Simulation summary

Task: estimate the DFT-PBEsol result for interstitial F segregated to the (112)[1-10] STGB of the θ phase CuAl<sub>2</sub> (one solute atom per 0.83 nm²) (remark: not checked against measurements).
Answer: minimum segregation energy over all sites, referenced to an interstitial site in bulk CuAl<sub>2</sub> (negative = attractive) -0.27 eV

Q: What does DFT-r2SCAN give for interstitial N at the coincidence interface of Al-terminated θ-CuAl2(001) with Ti(0001) (one solute atom per 1.08 nm², matched at 3:15 surface cells, rotated by 15°, Ti strained by 0.1% and -3.6%) (remark: not checked against measurements; an idealized interface, with no sites tried inside the Ti; the partner has distorted; the host has moments that may be an artifact; the interface was relaxed in a higher electronic state)?
A: The minimum segregation energy over all sites, referenced to an interstitial site in bulk CuAl<sub>2</sub> (negative = attractive) is -1.91 eV.

Task: estimate the RPBE+D4 result for interstitial N at the coincidence interface of Al-terminated θ-CuAl2(001) with two sheets of graphene (one solute atom per 1.08 nm², matched at 3:20 surface cells, rotated by 15°, graphene strained by 3.5% and -0.4%) (remark: not checked against measurements; an idealized interface, with no sites tried inside the graphene).
Answer: minimum segregation energy over all sites, referenced to an interstitial site in bulk CuAl<sub>2</sub> (negative = attractive) 0.04 eV

Q: What does DFT-r2SCAN give for interstitial F at the metastable form of the coincidence interface of Al-terminated θ-CuAl2(001) with N-terminated WC-type TaN(0001) (one solute atom per 1.08 nm², matched at 3:15 surface cells, rotated by 15°, TaN strained by 0.1% and -3.7%) (remark: not checked against measurements; an idealized interface, with no sites tried inside the TaN; the clean interface may be only metastable; a lower structure may exist)?
A: The minimum segregation energy over all sites, referenced to an interstitial site in bulk CuAl<sub>2</sub> (negative = attractive) is -0.91 eV.

Task: estimate the DFT-r2SCAN result for interstitial O at the coincidence interface of Al-terminated θ-CuAl2(001) with TiN(001) (one solute atom per 0.72 nm², matched at 1:4 surface cells, rotated by 0°, TiN strained by 0.3% and 0.3%) (remark: not checked against measurements; an idealized interface, with no sites tried inside the TiN).
Answer: minimum segregation energy over all sites, referenced to an interstitial site in bulk CuAl<sub>2</sub> (negative = attractive) -0.26 eV